Calculated properties

According to HSE, hexagonal YPt₂Al (space group P6₃/mmc) has an E_form of -1.34 eV atom⁻¹. According to MACE-MPA-0 (machine-learned potential), tetragonal BaZnPb₂ (space group I4/mmm) has an incompressibility of 28 GPa. According to r²SCAN, GeBi2S2Te2 (space group Pmm2) has a density ρ of 6.119 g/cm³, an average nearest-neighbour interatomic distance of 2.651 angstrom, an a-axis lattice constant of 5.839 angstrom, a lattice parameter b of 6.056 angstrom, a c of 12.43 angstrom and an avg. 1NN shell distance (Bi site) of 3.033 angstrom. According to PET-MAD-S 1.6 (machine-learned potential), hexagonal Ni₅Si (space group P6̄2m) (+2.25% strain applied along the [112̄0] axis) has an average volume per atom of 10.5 Å³ per atom. At the GGA-PBEsol level, triclinic Ga₆PAs₂Sb₃ (space group P1) (remark: doubtful: it relaxed to a cell whose proportions differ from the given one's by over 8%) shows an E_form of -0.19 eV atom⁻¹. According to GGA-PBEsol, alpha-cristobalite AlPO₄ has an E_form of -2.73 eV atom⁻¹. In the lab, AlPO4 (phase not stated) shows a formation enthalpy of -1733.8 kJ/mol (single crystal, 298 K). According to r2SCAN+SOC, Al4TaC5 (space group I4/m) has an E_form of 0.15 eV atom⁻¹. According to HSE, tetragonal MgMnSi (space group P4/nmm) (remark: doubtful) has an average volume per atom of 18.0 Å³ per atom. According to TM, rhombohedral Sr₂IrGe (space group R3m) has a computed electronic band gap of 0.00 eV. At the HSE level, Cu4LiAl (space group C2/m) (-1% uniaxial strain along [001]) shows a computed electronic band gap of 0.00 eV. According to GGA-PBEsol, tetragonal NaFe₂Sb₂ (space group I4/mmm) (+1.6% strain applied along the [100] axis) has a computed electronic band gap of 0.00 eV. At the MACE-MPA-0 (machine-learned potential) level, tetragonal Cd₅SSe₃Te (space group I4mm) (remark: without LO-TO splitting) shows an ω_max(Γ) of 210 cm⁻¹. At the PET-OMat-S (machine-learned potential) level, tetragonal Ru₂CoPtNi₂ (space group P4mm) (remark: without LO-TO splitting) shows an ω_max(Γ) of 258 cm⁻¹. According to r²SCAN, Sn3Zn3Se5Te (space group P4mm) has an average volume per atom of 24.4 Å³ per atom. According to PET-OMat-S (machine-learned potential), InCuPbS3 (space group Cmcm) (remark: without LO-TO splitting) has an ω_max(Γ) of 305 cm⁻¹. At the HSE12s level, Fe3Pt2Ni (space group C2/m) (at 3 GPa) shows a density of electronic states g(E) within roughly 0.2 eV on either side of the Fermi level of 0.339 states/eV per atom, a spin polarization P close to the Fermi level of -36.24 % and a largest single-site spin moment (m_max) of 3.526 Bohr magnetons. At the r²SCAN level, cubic Cu₃IrIn₈ (space group Pm3̄m) shows a computed electronic band gap of 0.00 eV. According to r2SCAN+SOC, trigonal CoBi₂O₆ (space group P3̄1m) has a magnetic moment per atom of 0.34 μ_B/atom. At the MVS level, RaCaScSbO6 (space group F-43m) (remark: doubtful) shows a harmonic mean of the directional hole effective masses of 1.259 m_0. At the HISS level, TiSiGe (space group Amm2) shows an average volume per atom of 14.7 Å³ per atom. At the GGA-PBEsol level, rhombohedral Nb₂V₂C₃N (space group R3̄m) shows an incompressibility of 318 GPa. According to mBJ, rhombohedral CaSnS₂ (space group R3̄m) has a computed electronic band gap of 2.00 eV. At the PET-OMat-S (machine-learned potential) level, tetragonal Ba₂Zn₇Tl (space group P4̄m2) shows a G_VRH of 10.65 GPa, a Young's modulus (Voigt–Reuss–Hill average) of 29.05 GPa, a second-order elastic constant C11 of 52.26 GPa, a second-order elastic constant C12 of 20.58 GPa, a second-order elastic constant C13 of 33.58 GPa and a second-order elastic constant C33 of 39.35 GPa. According to MACE-MPA-0 (machine-learned potential), Na2ZrSO6 (space group R-3) has a G_VRH of 83.60 GPa, a Young's modulus (Voigt–Reuss–Hill average) of 213.6 GPa, a second-order elastic constant C11 of 278.2 GPa, a second-order elastic constant C12 of 109.8 GPa, a second-order elastic constant C13 of 100.5 GPa and a second-order elastic constant C33 of 263.7 GPa. According to GGA-PBEsol, tetragonal PbTa₂O₆ (space group P4/mmm) has an incompressibility of 216 GPa. According to HSE, tetragonal TaTcIrGa (space group P4₂/mmc) (same cell size and shape as TaTcIrAl) has a density of electronic states g(E) within roughly 0.2 eV on either side of the Fermi level of 0.065 states/eV per atom. According to MACE-MPA-0 (machine-learned potential), hexagonal La₂O₂S (+3% biaxial strain parallel to (0001)) has a frequency of the lowest Γ-point optical mode (negative values denote imaginary frequencies) of 82.82 cm⁻¹. According to r²SCAN, tetragonal ScPb₂TaO₆ (space group I4/m) (pressurized to 6 GPa) has an average volume per atom of 13.0 Å³ per atom. At the SOGGA level, orthorhombic Li₃NbS₂Se₂ (space group Cmm2) (-0.8% biaxial strain parallel to (100)) (remark: doubtful) shows an effective mass of electrons of 1.65 m_0. At the r²SCAN level, cubic MgPtNiIn (space group F4̄3m) (+1% strain applied along the [111] axis) shows a density of electronic states g(E) within roughly 0.2 eV on either side of the Fermi level of 0.503 states/eV per atom, a mean carrier speed at the Fermi energy of 6.793 10⁵ m/s, an energy difference ΔE with respect to the unstrained lattice of 0.804 meV/atom and a σ_uniaxial (tensile > 0) of 1.724 GPa. At the SOGGA level, orthorhombic CoPdNi (space group Imm2) shows an average volume per atom of 11.8 Å³ per atom. At the LDA level, Ta5Nb5Mn2 (space group Pmm2) (Pmm2 order with 52% unlike pairs) (remark: doubtful: it includes the strain energy of another functional's geometry) shows an E_form of 0.02 eV atom⁻¹.